monoclinic ordered RuCoSi0.75Ge0.25 in Pm by PET-OMat-S (machine-learned potential) => volume 12.3 Å³ per atom
rhombohedral PbRu2ZrO6 in R3, Ag_Pb defect, 1 in 4 by vdW-DF2 (remark: doubtful: it includes the strain energy of another functional's geometry) => substitution energy 1.28 eV
hexagonal Al3N2As in P6_3mc by r2SCAN+SOC => density of states within about 0.4 eV of the Fermi level 0.082 states/eV per atom
CdSe, (10-10)-oriented slab, about 11 Å thick, with S for the outermost Se by HSE06@PBE => theoretical band gap 2.06 eV
cubic ZrCo4Cu in F-43m, Cd_Cu defect, 1 in 4 by BEEF-vdW => density of states within about 0.4 eV of the Fermi level 1.169 states/eV per atom, spin polarisation near the Fermi level -61.93 %, net spin moment of the cell 18.08 μB, largest spin moment on one atom 1.322 μB
tetragonal ordered LiTiPtAl0.5Ga0.5 in P4mm by PBEsol => density of states within about 0.4 eV of the Fermi level 0.486 states/eV per atom, energy of mixing from LiTiPtGa and LiTiPtAl in the P4/nmm structure 1.954 meV/atom
tetragonal ordered PdIn0.75Al0.25 in P4/mmm by SevenNet-0 (machine-learned potential) => formation energy -0.62 eV per atom
TaSn4S7Se3 in P3m1, Ga substituting for Sn (site 3 of 4), 1 in 12 by HSE06+D3(BJ) => density of states within about 0.4 eV of the Fermi level 0.155 states/eV per atom
cubic KBaHgSb in F-43m by PBEsol => elastic constant C44 19.05 GPa, Poisson's ratio (Hill average) 0.242, longitudinal speed of sound in a polycrystal 2.800 km/s, transverse speed of sound in a polycrystal 1.633 km/s, elastic Debye temperature 166.3 K
monoclinic LiH3O2 in C2/m, v_H^{×} defect (site 1 of 2), 48-atom cell, from the pure elements by r2SCAN+D3(BJ) => formation energy 3.11 eV
Ba2TiO4 in P21/c, Rh substituting for Ti, 1 in 4 by r²SCAN (remark: doubtful: it includes the strain energy of another functional's geometry) => substitution energy 9.26 eV
tetragonal SrPt2ZnGe in I-4m2, (100) face, 4.3 Å film by HISS (remark: doubtful: it includes the strain energy of another functional's geometry) => surface energy 1.02 J/m²
monoclinic Cs2K3NaI6 in Cm by MACE-MPA-0 (machine-learned potential) => shear modulus (Hill average) 5.02 GPa, Young's modulus (Hill average) 13.01 GPa, highest zone-centre vibration of the computed cell 126.0 cm⁻¹, energy of mixing from CsK2I3 and CsNa2I3 in the P-3m1 structure 5.068 meV/atom, Poisson's ratio (Hill average) 0.295, longitudinal speed of sound in a polycrystal 2.268 km/s
monoclinic WMo5C3 in Cm, v_W^{×} defect, 36-atom cell by r2SCAN+SOC => density of states within about 0.4 eV of the Fermi level 0.477 states/eV per atom
Zn2SiF8 in C2/m, (010) surface, 9.7 Å film by HISS => ionization energy 10.97 eV
InGaTeS in Ima2 by PBEsol => highest zone-centre vibration of the computed cell 348.1 cm⁻¹
Z-phase NbCrN, Co_Cr defect, 1 in 8 by r²SCAN (remark: doubtful) => lattice constant a 3.024 Å, lattice constant c 7.417 Å, mean distance from the doped site to its nearest neighbour 2.069 Å, change in volume per atom 1.819 %
Ni2AgIn2, (0001)-oriented slab, about 10 Å thick (on the ordered crystal's own axes), with Al for the outermost In by HSEsol+SOC => work function 4.51 eV
rhombohedral MnPdTe2 in R3m, 2D form, 1 layer by r²SCAN (remark: doubtful: it includes the strain energy of another functional's geometry) => formation energy -0.36 eV per atom
delta-WN, Cd_W defect, 1 in 18 by r2SCAN-L => density of states within about 0.4 eV of the Fermi level 0.396 states/eV per atom
hexagonal Zr3V2Ge3 in P6_3/mcm, Zr_i^{×} defect, 32-atom cell, from the pure elements by LDA (remark: doubtful: it includes the strain energy of another functional's geometry) => formation energy 2.50 eV
Ta2VFe in Fm-3m, (110) surface, 6.5 Å film by MS0 (remark: doubtful: it includes the strain energy of another functional's geometry) => surface energy 2.93 J/m²
NpAsSe in P4/nmm, neutral Se vacancy, 24-atom cell by HSE06 => net spin moment of the cell 32.23 μB, largest spin moment on one atom 3.655 μB
orthorhombic MoCo3 in Pmmn by optB88-vdW => density of states within about 0.2 eV of the Fermi level 0.951 states/eV per atom, spin polarisation near the Fermi level -8.75 %, largest spin moment on one atom 0.686 μB
tetragonal NiAl5 in I4/mcm, Al_Ni^{×} defect, 48-atom cell, Ni-rich by HSE06 (remark: doubtful: it includes the strain energy of another functional's geometry) => formation energy 3.36 eV
tetragonal ordered Mo0.5W0.5Ir2Al in P4/mmm by PBEsol => volume 14.0 Å³ per atom
Sc4SbS2 in P21/m, B substituting for S, 1 in 8 by PBEsol => substitution energy 3.23 eV
tetragonal PtNi8 in I4/mmm, (100) face, 15.0 Å film by HSE06 (remark: doubtful: it includes the strain energy of another functional's geometry) => surface energy 1.34 J/m²
hexagonal ScSe in P6_3/mmc, v_Se^{×} defect (site 1 of 2), 32-atom cell by SG4 => density of states within about 0.4 eV of the Fermi level 0.524 states/eV per atom
monoclinic Zr2NiCu in P2_1/m, (001) face, 5.9 Å film by PET-OMat-S (machine-learned potential) => surface energy 1.80 J/m²
Hf3Zr3GeSi2 in P-62m by HSE06 => formation energy -0.72 eV per atom
Hf4C3O in Cmmm, Si substituting for C (site 1 of 2), 1 in 12 by r2SCAN+D3(BJ)+SOC (remark: doubtful: it includes the strain energy of another functional's geometry) => substitution energy 4.44 eV